Simulation summary

- unmodified RuAl (110) surface, ordered monolayer of the carboxylic acid C8H8O2 (R-COOH → RCOO* + ½ H2, R = benzyl), molecular coverage 3.19 nm⁻², 2 per periodic cell: rev-vdW-DF2 (remark: this kind of calculation missed its lab check; r2SCAN+rVV10's magnetism here may be an artefact; such changes were mostly too negative; a ring has leant over, and binds through its carbons) work function change upon coating -1.24 eV
- rs-GaN with 6.25 cation% Zn and 2.08 cation% W, fully relaxed Ga44Zn3WN48 supercell, one special quasi-random structure: r2SCAN (remark: not checked against measurements) cell parameter a 4.233 Å
- reaction Ir(MeCp)(cod)* → Ir(MeCp)* + cod* on Ir(111) precovered with 5.6 CO per nm², 1.61 nm² cell, cod: 1,5-cyclooctadiene: harmonic transition-state theory on RPBE//rev-vdW-DF2 (remark: a lower path, on which other bonds change too, may exist; DFT didn't follow the whole path; may be too fast, as any rise to the separated fragments isn't counted) log10(reaction probability per collision from the gas) at 300 °C, site blocking by the layer ignored -34.4
- polar Pca2₁ phase of HfO2 with 12.5 cat.% La and 6.25 cat.% Mo, fully relaxed Hf26La4Mo2O64 supercell, one special quasi-random structure: PBEsol (remark: not checked against measurements; uncertain, as one strain is very soft) bulk modulus (Voigt–Reuss–Hill average) 175 GPa, Hill average of the shear modulus, μ_H 82 GPa
- reaction Al(C2H5)3Cl* + ZrCp2Cl* → Zr(C2H5)Cp2Cl* + Al(C2H5)2Cl* on Al-terminated D023-ZrAl3(110): harmonic transition-state theory on rev-vdW-DF2 (remark: this method missed its lab check on barriers; the path's real top is probably higher; only an estimate, as no saddle converged) log10 of the site-normalized forward rate constant in s⁻¹ at unit coverages, 200 °C 0.0, log10 of the site-normalized forward rate constant in s⁻¹ at unit coverages, 300 °C 2.2, log10 of the site-normalized forward rate constant in s⁻¹ at unit coverages, 400 °C 3.8, log10 of the reverse reaction rate per site in s⁻¹ at unit coverages and 300 °C 3.4
- fluorinated bixbyite In2O3(111), with 3.4 bridging F per nm², recoil ejection of F from the surface, kick 50° from the outward normal at a random open azimuth to the F atom, which has 2 F-In bonds to the surface and is outermost, 1.78 nm² cell at 0 K, one trajectory after a recoil of 9.617 eV: r2SCAN molecular dynamics kinetic energy of F along the surface normal at t = 8.27 fs 3.58 eV, kinetic energy of F along the surface normal at t = 16.97 fs 2.64 eV, kinetic energy of F along the surface normal at t = 28.74 fs 1.57 eV, kinetic energy of F along the surface normal at t = 41.97 fs 1.07 eV, kinetic energy of F along the surface normal at t = 58.73 fs 0.84 eV
- amorphous Ga-Zn oxide (Ga:Zn = 2:1), O atom (bonded to 3 Ga; 3.33 Å from the defect) at interstitial H (charge +1; as a hydroxyl; nearest metals Zn at 2.3 Å, Ga at 2.4 Å, Zn at 2.8 Å, Ga at 3.0 Å and Ga at 3.1 Å): HSE06 on r2SCAN geometries (remark: such values missed their lab check; a learned potential made the glass) C_Q(¹⁷O) 5.87 MHz
- 6-layer WS2 with AbA BcB AbA BcB CaC AbA stacking, site letters run upward through the stack, cations lowercase and anions uppercase: rev-vdW-DF2 (remark: not checked against measurements) average electrostatic potential at the atoms of layer 2 relative to those of layer 1 (layers numbered from the bottom) -51.4 mV, average electrostatic potential at the atoms of layer 3 relative to those of layer 2 (layers numbered from the bottom) 60.0 mV, average electrostatic potential at the atoms of layer 4 relative to those of layer 3 (layers numbered from the bottom) -60.7 mV, average electrostatic potential at the atoms of layer 5 relative to those of layer 4 (layers numbered from the bottom) -61.2 mV, average electrostatic potential at the atoms of layer 6 relative to those of layer 5 (layers numbered from the bottom) -68.8 mV
- amorphous Hf0.5Zr0.5O2/amorphous SiO2 heterostructure, O atom (bonded to 1 Zr at 1.90 Å and 1 Hf at 1.96 Å with an angle of 155°; 3.6 Å from the defect's centre; 1.3 Å into the amorphous Hf0.5Zr0.5O2 from the interface) at an O vacancy (charge 0; 2.7 Å into the amorphous Hf0.5Zr0.5O2 from the interface) in a stack: r2SCAN ΔSCF on HSE06 geometries (remark: atoms' shifts narrowly missed their lab check; one small model of the interface) O 1s core-level shift (CLS) referenced to the same atom in the defect-free cell 0.21 eV
- Ru (elemental ruthenium) (P63/mmc), Al-Cl complex (substitutional Al and off-center substitutional Cl on two Ru sites), separated by 3.15 Å, their lattice sites by 2.65 Å, no host atom adjacent to both, 4 Ru around Cl, 96-site supercell: RPBE on rescaled r2SCAN geometries (remark: the same calculation in r2SCAN missed its lab check on indium's pairs in Cu and Ag; may include binding to the vacancy beside Cl; the interaction reaches far, so further shells and periodic images may matter) binding energy (positive for attraction) 0.184 eV
- N in place of O at the 180° domain wall on (010) in polar orthorhombic (Pca21) Hf0.5Zr0.5O2, with the tetragonal pattern kept and the polar layers in register, cations ordered in planes that alternate along c, at -1% biaxial strain across the polar axis, charge -1, defect at (0.25, 0.75, 0.25) of the non-polar parent's cell, 3-fold O site, one defect per 53 Å² of wall: LDA on r2SCAN+rVV10 geometries (remark: not checked against measurements; uncorrected for its images' field, which can attract the wall) absolute energy difference between the two domains 0.029 eV
- non-crystalline In–Ga–Zn oxide with [In]:[Ga]:[Zn] = 2:1:3, Ga atom (bonded to 4 O; 3.03 Å from the defect) at interstitial H (charge +1; as a hydroxyl; nearest metals Ga at 2.4 Å, Zn at 2.6 Å, Zn at 2.7 Å, In at 2.7 Å and Ga at 3.0 Å): HSE06 on r2SCAN geometries (remark: such values missed their lab check; a learned potential made the glass) ⁷¹Ga NMR quadrupolar coupling parameter C_Q 17.7 MHz